A Cl atom (bonded to Hf of the surface) of reacted NbCl5 (split into Cl4Nb (on Hf and O) and Cl (on Hf)) on bare monoclinic-phase HfO2 (-111) substrate (areal coverage of 0.76 per square nanometer) was studied in HSE06 ΔSCF on r²SCAN+rVV10 geometries (remark: not checked against measurements; other products may be lower), where its core-level Cl 2p3/2 binding-energy shift relative to Cl bonded to Nb in gaseous NbCl5, a mean over 5 such atoms equals -3.24 eV.
A Cl atom (bonded to H, and to Si of the surface) of intact adsorbed HCl on adsorbate-free β-Si3N4(10-10) (areal coverage of 0.76 per square nanometer) was studied in PBEsol ΔSCF on r²SCAN+rVV10 geometries (remark: not checked against measurements; at best metastable, as a reacted form is lower; less sure, as electrons probably drifted into a level that the hole pulls down), where its Cl 2p3/2 BE shift (reference: Cl attached to H in HCl vapor) equals 0.59 eV.
Within r²SCAN ΔSCF on r²SCAN+rVV10 geometries, a Cl atom (in Cl3Ta; bonded to Ta; accepting an H bond from O; Cl-Ta 2.37 Å) of the adsorbed product of the step O-H* + O-TaCl4* → (O)2TaCl3* + HCl (earlier: TaCl5 binds at O-H and loses Cl as HCl) on amorphous SiO2 with 4.1 OH per nm² (coverage 0.69 per nm²) (remark: not checked against measurements; one small patch, and a learned potential made the glass; the surface is metastable, as it has a lower form; the product may have lower forms) is found to have a core-level Cl 2p3/2 binding-energy shift relative to Cl bonded to Ta in gaseous TaCl5, a mean over 5 such atoms of -1.11 eV, an initial-state effect on the chlorine 2p3/2 binding-energy shift with respect to Cl bound to Ta in gas-phase TaCl5, an average over 5 such atoms of -0.64 eV and a screening-induced part of the Cl 2p3/2 core-level shift relative to the average of 5 Cl atoms bonded to Ta in free TaCl5 molecules of -0.47 eV.
A Cl atom (in ClSi; bonded to Si, and to Ta of the surface) of reacted SiCl2 (split into ClSi (on N and Ta) and Cl (on Ta)) on distorted, bare (100) slab of cubic TaN (areal coverage of 0.65 per square nanometer) was studied in PBEsol ΔSCF on r²SCAN+rVV10 geometries (remark: not checked against measurements; the thin slab distorts; the surface is metastable, as it has a lower form; includes a rearrangement of the slab; the slab is probably too thin, so it may be 0.4 eV off; other products may be lower), where its Cl 2p3/2 binding energy shift relative to Cl bonded to Si in gas-phase SiCl2 (work function of the adsorbate-free surface added) equals -3.22 eV.
A Cl atom (in Cl5W; bonded to W, and to Al of the surface; Cl-W 2.53 Å, Cl-surface Al 2.29 Å) of reacted WCl6 (split into Cl5OW (with O from the slab, on Al) and Cl (on Al)) on bare α-Al2O3(0001) (coverage 0.73 per nm²) was studied in PBEsol ΔSCF on r²SCAN+rVV10 geometries (remark: not checked against measurements; other products may be lower), where its Cl 2p3/2 BE shift (reference: Cl attached to W in WCl6 vapor) equals -0.91 eV.
A Cl atom (bonded to In, and to Ir of the surface; one of 2 alike) of intact adsorbed InCl3 on (2×2)-O_fcc/Ir(111) at θ_O = 0.25 (areal coverage of 0.98 per square nanometer) was studied in RPBE ΔSCF on r²SCAN+rVV10 geometries (remark: not checked against measurements; partly dissociated, with a bond stretched by over 18%), where its Cl 2p3/2 binding energy shift relative to Cl bonded to In in gas-phase InCl3 (work function of the adsorbate-free surface added) equals -2.81 eV.
A Cl atom (bonded to 3 Y of the surface) of reacted HfCl4 (split into Cl3Hf (on O and Y) and Cl (on Y)) on bixbyite (Ia-3) Y2O3 with a hydroxylated (111) face carrying bridging OH at an areal density of 3.1 nm⁻² (areal coverage of 0.52 per square nanometer) was studied in r²SCAN ΔSCF on r²SCAN+rVV10 geometries (remark: not checked against measurements; other products may be lower), where its Cl 2p3/2 BE shift (reference: Cl attached to Hf in HfCl4 vapor) equals -4.10 eV, its initial-state contribution to the chlorine 2p3/2 chemical shift from chlorine bonded to hafnium in HfCl4 vapour equals -2.98 eV and its final-state effect on the Cl 2p3/2 core-electron binding energy shift from Cl bonded to Hf in gaseous HfCl4 equals -1.12 eV.
Within RPBE ΔSCF on r²SCAN+rVV10 geometries, a Cl atom (in Cl3Ta; bonded to Ta) of reacted TaCl5 (split into Cl3Ta (on Ta) and 2 × Cl (on Ta)) on bare Ta(110) surface (areal coverage of 0.81 per square nanometer) (remark: not checked against measurements; other products may be lower) is found to have a ΔE_B(Cl 2p3/2) + Φ(adsorbate-free surface), relative to the average over 5 Cl bonded to Ta in gaseous TaCl5 of -2.52 eV.
A Cl atom (in Cl2MoO2; bonded to Mo; one of 2 alike) of reacted MoO2Cl2 (turned into Cl2FMoO2 (with F from the slab, on F and Ti)) on fluorinated anatase TiO2 (101), terminal F density 5.2 nm⁻², bridging F density 5.2 nm⁻² (areal coverage of 0.86 per square nanometer) was studied in r²SCAN ΔSCF on r²SCAN+rVV10 geometries (remark: not checked against measurements; other products may be lower), where its Cl 2p3/2 BE shift (reference: Cl attached to Mo in MoO2Cl2 vapor) equals -1.09 eV, its initial-state contribution to the chlorine 2p3/2 chemical shift from chlorine bonded to molybdenum in MoO2Cl2 vapour equals 0.56 eV and its final-state effect on the Cl 2p3/2 core-electron binding energy shift from Cl bonded to Mo in gaseous MoO2Cl2 equals -1.65 eV.
Within r²SCAN ΔSCF on r²SCAN+rVV10 geometries, a Cl atom (bonded to Hf, and to Ru of the surface; one of 2 alike) of intact adsorbed HfCp2Cl2 on bare Ru(0001) surface (areal coverage of 0.99 per square nanometer) (remark: not checked against measurements; partly dissociated, with a bond stretched by over 18%) is found to have a core-level Cl 2p3/2 binding-energy shift (relative to Cl bonded to Hf in gaseous HfCp2Cl2, after adding the adsorbate-free surface's work function) of -0.38 eV, an initial-state part of the Cl 2p3/2 shift (relative to Cl bonded to Hf in gaseous HfCp2Cl2, after adding the adsorbate-free surface's work function) of 2.04 eV and a final-state (screening) part of the Cl 2p3/2 shift (relative to Cl bonded to Hf in gaseous HfCp2Cl2, after adding the adsorbate-free surface's work function) of -2.42 eV.
A Cl atom (bonded to Al, and to Si of the surface) of intact adsorbed AlMe2Cl on buckled-dimer Si0.5Ge0.5(100)p(2×2) surface without adsorbates (areal coverage of 0.82 per square nanometer) was studied in r²SCAN ΔSCF on r²SCAN+rVV10 geometries (remark: not checked against measurements; one random arrangement of the alloy; at best metastable, as a reacted form is lower), where its ΔBE Cl 2p3/2 vs. gaseous AlMe2Cl reference (Cl bonded to Al) equals -0.87 eV, its initial-state part of the Cl 2p3/2 shift (relative to Cl bonded to Al in gaseous AlMe2Cl) equals 1.58 eV and its final-state (screening) part of the Cl 2p3/2 shift (relative to Cl bonded to Al in gaseous AlMe2Cl) equals -2.45 eV.
A Cl atom (bonded to 2 Zn of the surface) of reacted SiCl4 (split into Cl3Si (on O) and Cl (on Zn)) on fluorinated wurtzite ZnO(10-10) (F coverage 11.9 nm⁻²) (areal coverage of 0.75 per square nanometer) was studied in HSE06 ΔSCF on r²SCAN+rVV10 geometries (remark: not checked against measurements; the surface is metastable, as it has a lower form; other products may be lower), where its Cl 2p3/2 BE shift (reference: Cl attached to Si in SiCl4 vapor) equals -0.99 eV.
Within PBEsol ΔSCF on r²SCAN+rVV10 geometries, a Cl atom (bonded to Al) of intact adsorbed AlCl3 on AlN(0001) slab with three F adatoms per four first-layer Al atoms (areal coverage of 1.00 per square nanometer) (remark: not checked against measurements; the slab has an unscreened polarization field; partly dissociated, with a bond stretched by over 18%; at best metastable, as a reacted form is lower; a bond of the surface opens) is found to have a Cl 2p3/2 BE shift (reference: Cl attached to Al in AlCl3 vapor) of -1.15 eV.
Within HSE06 ΔSCF on r²SCAN+rVV10 geometries, a Cl atom (bonded to Mo; Cl-Mo 2.29 Å) of intact adsorbed MoOCl4 on bare monoclinic-phase ZrO2 (-111) substrate (areal coverage of 0.75 per square nanometer) (remark: not checked against measurements; partly dissociated, with a bond stretched by over 18%; less sure, as electrons probably drifted into a level that the hole pulls down) is found to have a Cl 2p3/2 BE shift (reference: Cl attached to Mo in MoOCl4 vapor) of -2.14 eV.
Within RPBE ΔSCF on r²SCAN+rVV10 geometries, a Cl atom (bonded to 3 W of the surface) of reacted SiH3Cl (split into SiH3 (on W) and Cl (on W)) on bare W(110) (coverage 0.88 per nm²) (remark: not checked against measurements; other products may be lower) is found to have a Cl 2p3/2 binding energy shift relative to Cl bonded to Si in gas-phase SiH3Cl (work function of the adsorbate-free surface added) of -1.88 eV.
Within PBEsol ΔSCF on r²SCAN+rVV10 geometries, a Cl atom (in Cl4Ta; bonded to Ta, and to Ru of the surface) of reacted TaCl5 (split into Cl4Ta (on Al and Ru) and Cl (on Al and Ru)) on clean RuAl(110) surface (areal coverage of 1.00 per square nanometer) (remark: not checked against measurements; other products may be lower) is found to have a ΔE_B(Cl 2p3/2) + Φ(adsorbate-free surface), relative to the average over 5 Cl bonded to Ta in gaseous TaCl5 of -2.27 eV.
A Cl atom (bonded to Si; Cl-Si 2.23 Å) of intact adsorbed Si2Cl6 on bare Ge(100), with buckled dimers (p(2×2)) (coverage 0.78 per nm²) was studied in HSE06 ΔSCF on r²SCAN+rVV10 geometries (remark: not checked against measurements; at best metastable, as a reacted form is lower), where its Cl 2p3/2 BE shift (reference: Cl attached to Si in Si2Cl6 vapor) equals -3.66 eV.